Calculated properties

formula; case; method; remark; reacting Co-O distance at the transition state [Å]; reacting Co-C distance at the transition state [Å]
amorphous SiO2 with 4.1 OH per nm²; "reaction CoCp(CO)2 → Co(C5H5)(CO)* + CO (CoCp(CO)2 = dicarbonyl(cyclopentadienyl)cobalt) at a full inhibitor layer of bis(dimethylamino)dimethylsilane (bound by SiMe2(NMe2)2 + H* → SiC4H12N* + C2H7N; 2.1 per nm²), 1.45 nm² cell"; r2SCAN+rVV10; "its electronic state is in doubt; one patch of a glass that a learned potential made; the slab has a lower form"; 2.10; 2.53